Calculated properties

Calculations on Al₁₆Ag₁₅SbTe₈S₂₄ [P1, No. 1] (spin-paired calculation) with r²SCANh yield a volume of 23.5 Å³/atom.

Calculations on SnMgLi₂Se₄ [Pmn2₁, No. 31] with r²SCAN+rVV10 yield a volume of 25.4 Å³/atom.